Computed values

| Crystal | Space group | Case | Method | Distance from the Bi atom to its nearest neighbour, N (charge -1) [Å] | Displacement of the Bi atom from the lattice site (charge -1) [Å] | Distance from the Bi atom to its nearest neighbour, N (charge -2) [Å] | Displacement of the Bi atom from the lattice site (charge -2) [Å] | Distance from the Bi atom to its nearest neighbour, N (charge -4) [Å] | Displacement of the Bi atom from the lattice site (charge -4) [Å] |
|---|---|---|---|---|---|---|---|---|---|
| ScAl7N8 | Cm | Bi on Al's site, an ordered alloy, on the 2a site with 4 N neighbours at a mean 1.91 Å | DD-RSH-CAM | 2.31 | 0.22 | 2.32 | 0.38 | 2.31 | 0.39 |